Computed values

compound, system, functional, remark, result
gaseous In(NCO)3, name: tris(isocyanato)indium, ωB97M-V without VV10//ωB97X-D3(BJ), not checked against measurements, mean static electronic polarisability 13.9 Å³
amorphous In-Ga-Zn-O (In:Ga:Zn = 1:3:2), "H atom (of a hydroxyl; nearest O at 0.984 and 1.89 Å; its O has Zn at 2.01 Å (which has 4 O), Ga at 2.03 Å (4 O)) at interstitial H (charge -1; as a hydroxyl; nearest metals Zn at 2.6 Å, Ga at 2.6 Å, Ga at 2.7 Å, In at 3.3 Å and In at 3.3 Å)", HSE06 on r²SCAN geometries, "such values missed their lab check, which had only other elements; a learned potential made the glass; metals trap two of the electrons, and in HSE06 such forms are almost never as stable as charge +1", C_Q(²H) 0.240 MHz; EFG asymmetry parameter η 0.04
CHC(ads) on Mo(110), -, rev-vdW-DF2, -, adsorbate net charge from Bader charge analysis -1.32 e; ΔΦ upon adsorption (1 adsorbate per 1.12 nm²) -0.08 eV; maximum harmonic vibrational wavenumber of the adsorbate 2951 cm-1
hydroxylated (0001) surface of α-Al₂O₃ at a bridging OH coverage of 15.3 nm⁻², "loss peak (mostly the O-H stretch of OH bonded to two Al) in the infrared difference spectrum (after less before, reacting groups only, field normal to the surface, 20 cm-1 line width) of the step O-H* + O-MoF5* → (O)2MoF4* + HF (earlier: MoF6 binds at O-H and loses F as HF), computational cell 1.4 nm² in area", r²SCAN+rVV10, such values missed their lab check in r2SCAN+rVV10; the product may have lower forms, vibrational frequency in the harmonic approximation 3858 cm-1
the second intermediate in the aqueous oxidation of the Si-Ge bond of Si(GeH3)2(OH)-GeH3 (a cluster model of SiGe) by H2O2, "3 further explicit waters, etchant at 1 mol/L, multistep oxidation; at this point: adduct", B3LYP-D4/C-PCM, -, r(Si–Ge_leaving) 2.497 Å
amorphous HfO₂ with 6.7 OH/nm², "reaction O-H* + HfCp2Me2 → O-Hf(C5H5)2Me* + CH4 (HfCp2Me2 = bis(cyclopentadienyl)dimethylhafnium) at a full inhibitor layer of acetylacetone (enol) (bound by Hacac + OH* → C5H7O2* + H2O; 3.3 per nm²), less one molecule per cell,, lateral cell area 1.19 nm², under 10 Pa of gas", transition-state theory on optB88-vdW//r²SCAN+rVV10, not checked against measurements; a higher saddle may lie on the way; a spectator ligand has slipped on or left its metal; an unconfirmed saddle; one patch of a glass that a learned potential made; with estimated vibrations, base-10 logarithm of the unimolecular rate constant from the adsorbed state in s⁻¹ at 250 °C -12.2
dissociation of adsorbed CH₂CNHCH₂ into adsorbed CH₂CNHCH and H on the Co/Si-terminated CoSi(100) surface, -, r²SCAN+rVV10//rev-vdW-DF2, the same calculation in rev-vdW-DF2 missed its lab check; the slab's lower magnetic state isn't used, transition-state energy relative to the adsorbed reactant 0.36 eV
the reaction Ru(Me-amd)2(CO)2* → Ru(Me-amd)2(CO)* + CO* on Ru(0001) precovered with 12.6 Si per nm², "1.59 nm² cell, Me-amd: N,N'-dimethylacetamidinate", harmonic transition-state theory on r²SCAN+rVV10//rev-vdW-DF2, "the same calculation in rev-vdW-DF2 missed its lab check on clean surfaces' barriers; the layer has a lower arrangement that the search missed; the surface itself rearranges; the layer rearranges into a lower form than its reference; the search may have missed a lower arrangement of the layer; DFT didn't follow the whole path; may be too fast, as any rise to the separated fragments isn't counted", log10 of the reaction probability per incident gas molecule at 300 °C -2.9
InGaZnO₄ quenched into the amorphous state at 270 K ps⁻¹, "O atom (bonded to 1 In, 1 Ga and 1 Zn; 3.49 Å from the defect) at an O vacancy holding one H (charge -1; as H on metal; the missing O was bonded to 2 In, 1 Ga and 1 Zn; nearest metals In at 1.9 Å, Ga at 1.9 Å, Zn at 2.0 Å, In at 2.7 Å and Ga at 3.6 Å)", r2SCAN, "such values missed their lab check; a learned potential made the glass; it may ionize in a larger cell; metals trap two of the electrons, and in HSE06 such forms are almost never as stable as charge +1", ¹⁷O quadrupolar coupling constant C_Q 5.57 MHz; EFG asymmetry parameter η 0.20
an isolated pair of neutral Zn and Sr atoms, "lowest electronic state found, the interaction energy over the bare nuclei's repulsion", scalar-relativistic r²SCAN, not checked against measurements, screening function χ at an internuclear separation of 3.25 Å -5.18e-06; screening function χ at an internuclear separation of 3.5 Å -2.13e-05
amorphous In-Ga-Zn-O (In:Ga:Zn = 5:1:6), "O atom (bonded to 2 In and 2 Zn at 1.98 to 2.18 Å), undefected host, quenched structure no. 3", r²SCAN with semicore states, such values missed their lab check; a learned potential made the glass, ¹⁷O quadrupolar coupling constant C_Q 4.19 MHz
nitrogen vacancy (V_N) in the vicinity of the SiO₂/GaN(1-100) interface, "1.8 Å into the GaN from interface 2, at a site bonded to 4 Ga, Fermi level at the VBM of GaN, against N2 molecules", HISS, one site in one model; the defect moves or rebonds away from this site; a charge may be bound only by the small cell; not checked against measurements, E^f (q = +2) -1.53 eV
reactant complex of the gas-phase reaction Si(CH3)2(N(CH3)2)2 + SiH3NHSiH3 → Si(CH3)2(N(CH3)2)(N(SiH3)2) + HN(CH3)2, singlet; second reactant: a molecular model of an imide bridge; surface modeled: silicon nitride, ωB97M-V//ωB97X-D3(BJ), not checked against measurements, "H_rel (298 K, separated reactants as zero) -29.7 kJ/mol"
"Ta on the Mo sublattice in 2D Janus MoSSe (2H, free-standing monolayer)", -, rev-vdW-DF2, -, favoured charge state q for EF in the middle of the gap -1 e
the gas-phase dissociative electron attachment e⁻ + ClO2F → ClOF⁻ + O, -, ωB97M-V//ωB97X-D3(BJ), not checked against measurements, reaction threshold energy from thermochemistry at 0 K 0.04 eV
amorphous In-Ga-Zn-O (In:Ga:Zn = 1:4:1), "Ga atom (neighbours O at 1.81, 1.81 and 1.86 Å; nearest metal In at 2.83 Å; 3.08 Å from the defect) at an O vacancy holding one H (charge 0; as H on metal; the missing O was bonded to 3 Ga; nearest metals Ga at 1.8 Å, Ga at 2.0 Å, Ga at 2.3 Å, In at 2.9 Å and Zn at 3.1 Å)", r2SCAN, not checked against measurements; a learned potential made the glass; the structure isn't a minimum in HSE06; this method's Ga and In couplings were 30 to 70% too small in two measured radicals; the isotropic part lacks core polarization; this form is never the stable one in HSE06, isotropic hyperfine parameter for ⁶⁹Ga 261 MHz; ⁶⁹Ga hyperfine tensor eigenvalue closest to zero 226 MHz; principal ⁶⁹Ga HFCC (middle in magnitude) 230 MHz; largest-magnitude principal component of the gallium-69 hyperfine interaction 326 MHz